{"compound": "SnS-structured monolayer SnSe", "system": "biaxial strain of -4%, optimized from a polar starting geometry", "method": "HSE06 on r2SCAN+rVV10 geometries", "remark": "not checked against measurements", "in-plane component of the 2D polarization [pC/m]": 247, "effective charge from the dipole moment per metal atom divided by its polar displacement [e]": 5.3}